DFT results

Q: What does PET-MAD-S 1.6 (machine-learned potential) give for Bi2GaS4I [C2/m, #12] (remark: without LO-TO splitting)?
A: The highest Γ-point phonon frequency is 332 cm⁻¹.

Task: estimate the PBEsol+DMFT result for Mn2Ni4SiGe [P4/mmm, #123].
Answer: maximum long-time d-shell magnetic moment in the paramagnetic phase 3.291 μB and maximum short-time (τ = 0) d-shell moment 3.491 μB

Q: What does DFT-PBEsol give for TaNbN2 [P-3m1, #164]?
A: The heat of formation is -1.19 eV/atom.

Task: estimate the PET-OMat-S (machine-learned potential) result for TaNi7 [I4/mmm, #139].
Answer: G_VRH 85.01 GPa, Hill Young's modulus EH 224.1 GPa, elastic tensor component C11 284.4 GPa, elastic tensor component C12 167.6 GPa, elastic tensor component C13 171.7 GPa and elastic tensor component C33 257.1 GPa